First-principles data

Formula; Symmetry; Case; Method; Result
FeCo2; P-3m1; (0001) surface, 12.3 Å thin film; DFT (LDA); "density of states within about 0.2 eV of the Fermi energy 1.315 states/eV per atom; near-E_F spin polarization -68.88 %; maximum atom-resolved spin moment 2.417 μ_B"
AuCuSnBi; P3m1; -; DFT-PBEsol; density of states within about 0.2 eV of the Fermi energy 0.451 states/eV per atom
BaPtSi3; I4mm; -; AM05; density of states within about 0.2 eV of the Fermi energy 0.326 states/eV per atom
ZrTiSi2; Pmc2_1; (010) surface, 10.4 Å thin film; DFT-PBE; density of states within about 0.2 eV of the Fermi energy 0.748 states/eV per atom